Computed values

## Ta2O5 (space group No. 59), under uniaxial strain of -3% in the [010] direction
DFT (LDA) results
calculated band gap E_g: 2.28 eV
lab value: unstrained Ta2O5 (phase not stated): band gap = 3.9 eV